{"compound": "orthorhombic La2Cu2O5", "space_group": "Pbam, #55", "method": "DFT-PBE", "net spin moment [Bohr magnetons per atom]": 0.00}
{"compound": "orthorhombic B2Se2S", "space_group": "Cmcm, #63", "method": "HSE06+D3", "net spin moment [Bohr magnetons per atom]": 0.00}
{"compound": "hexagonal La3Ir9Ge4Si2", "space_group": "P-62m, #189", "method": "DFT-r2SCAN", "net spin moment [Bohr magnetons per atom]": 0.00}
{"compound": "orthorhombic RbKVO3", "space_group": "Cmcm, #63", "method": "DFT-r2SCAN", "remark": "the magnetic order is undecided", "net spin moment [Bohr magnetons per atom]": 0.17}
{"compound": "orthorhombic Cs2AgSb", "space_group": "Cmcm, #63", "method": "DFT-PBE", "net spin moment [Bohr magnetons per atom]": 0.00}
{"compound": "orthorhombic Ba2YCu2CoO7", "space_group": "Pmmm, #47", "method": "DFT-r2SCAN", "net spin moment [Bohr magnetons per atom]": 0.00}
{"compound": "tetragonal LiAlGeO4", "space_group": "I-4, #82", "method": "DFT-r2SCAN", "net spin moment [Bohr magnetons per atom]": 0.00}
{"compound": "rhombohedral Ga3Al3O6N2", "space_group": "R-3m, #166", "method": "DFT-r2SCAN", "net spin moment [Bohr magnetons per atom]": 0.00}